Computed values

Task: estimate the RPBE ΔSCF on r2SCAN+rVV10 geometries result for a surface Mo atom (bonded to 10 Mo, and to O of the adsorbate; 1.2 Å below the adsorbate-free surface's top heavy atom) beside reacted 2,2,6,6-tetramethyl-3,5-heptanedione (enol) (split into C11H19O2 (on Mo) and H (on O)) on Mo(110) with half a monolayer of O adsorbed at three-fold hollows in a (2×1) pattern (at a coverage of 0.55/nm²) (remark: its lab check passed, but had no case like this; other products may be lower).
Answer: core-level Mo 3d5/2 binding energy (from the Fermi level, calibrated to one measured line) 227.69 eV and core-level Mo 3d5/2 binding-energy shift (relative to the substrate's own line) -0.20 eV

Task: estimate the DFT-HSE06 result for La on Zr's site in a stack of amorphous ZrO2 between TiN(001) electrodes with 5.2 more O per nm² (2.7 Å from the electrode's outer plane at interface 1, at a site bonded to 1 N + 6 O, 8.6×10¹³ per cm²) (remark: one site in one model).
Answer: number of Bader electrons that the electrode gains from the defect -0.37 and Bader charge of the La atom 2.18 e

Task: estimate the DFT-r2SCAN result for tin diffusion via vacancies in PtAl2 (platinum dialuminide) (Fm-3m) (Al-site substitutional–vacancy pair, vacancy also on the Al site) (remark: not checked against measurements; activation energies built on it missed their lab check).
Answer: migration barrier (in all three dimensions) 1.14 eV and top of the highest hop in which the guest moves (above the lowest guest-vacancy pair) 1.14 eV

Task: estimate the r2SCAN+rVV10 result for initially bare GaAs(110), after adsorbing 6.7 HCl per nm² (1.35 nm² cell) (remark: a rebuilt layer, which a real surface needn't reach; this method missed its lab check on level shifts).
Answer: shift of the vacuum level from the unmodified surface (against the potential deep in the slab) -0.47 eV

Q: What does rev-vdW-DF2 give for gaseous Er(C11H24N3)(C5H5)2 (C11H24N3 has SMILES CC(C)[N-]C(=NC(C)(C)C)NC(C)C) (from the crystal with space group Pbca, 8 formula units per primitive cell)?
A: The dipole moment is 4.10 D, the mean Er-N bond length is 2.292 Å and the mean Er-C bond length is 2.641 Å.

Task: estimate the harmonic transition-state theory on rev-vdW-DF2 result for C2H2* dissociation to 2 CH* on Rh(100) (remark: this method missed its lab check on barriers).
Answer: log10 of the forward rate constant in s⁻¹ (200 °C) 0.7, log10 of the forward rate constant in s⁻¹ (300 °C) 2.9, log10 of the forward rate constant in s⁻¹ (400 °C) 4.4, log10 of the backward rate constant in s⁻¹ (300 °C, per site at unit coverages) -2.8 and log10 of the reaction probability per collision from the gas (300 °C) 0.0

Q: What does optB88-vdW//rev-vdW-DF2 give for CH2CHC on Si-terminated Mo5Si3(110) (remark: the same calculation in rev-vdW-DF2 missed its lab check)?
A: The formation energy (against CH4(g) and H2(g)) is 2.90 eV.

Q: What does CCSD(T)//ωB97X-D3(BJ) give for the gas-phase dissociative electron attachment e⁻ + Ti(allyl)Cl3 → Ti(allyl)Cl2⁻ + Cl (remark: not checked against measurements; some of this molecule's thresholds have a large triples correction; a ground state's spin is unsure)?
A: The thermochemical threshold energy at 0 K is 1.99 eV.

Task: estimate the r2SCAN+rVV10 result for tetragonal MoSi2(110)/graphene-bilayer coincidence interface with Al replacing Mo (area per solute 0.71 nm², commensurate at 4:13 surface cells, twist angle of 13.9°, in-plane strains of 2.1% and 1.8% in the graphene) (remark: the same calculation in r2SCAN missed its lab check; an idealized interface, with no sites tried inside the graphene).
Answer: Rice-Wang change in the work of separation per solute atom (negative if embrittling) (solute on the MoSi2 fracture surface) -0.20 eV and change in the work of separation per area (solute on the MoSi2 fracture surface) -0.05 J/m²

Task: estimate the RPBE result for S-segregated Cu(111)/Mo(110) coincidence interface (1 solute per 1.11 nm², 10:8 surface unit cell match, twist angle 5.3°, Mo strain 0.3% and -1.7%) (remark: the same calculation in r2SCAN missed its lab check; an idealized interface, with no sites tried inside the Mo; the conductor would break within itself first).
Answer: Rice-Wang change in the work of separation per solute atom (negative if embrittling) (solute on the Mo fracture surface) -2.92 eV

Q: What does RPBE//rev-vdW-DF2 give for CH2CHNH2 adsorbed on Al-terminated Ni2Al3(10-11) (remark: the same calculation in rev-vdW-DF2 missed its lab check on binding energies)?
A: The harmonic free energy of adsorption at 10 Pa (200 °C) is -0.13 eV, the harmonic free energy of adsorption at 10 Pa (300 °C) is 0.16 eV and the harmonic free energy of adsorption at 10 Pa (400 °C) is 0.44 eV.

Task: estimate the DFT-HSE06 result for the tin–nitrogen complex (Sn_Si–N_O) in quartz (silicon dioxide) (P3_221) (global-minimum configuration found for each charge state) (remark: not checked against measurements).
Answer: relaxation volume (charge 0) 15.5 Å³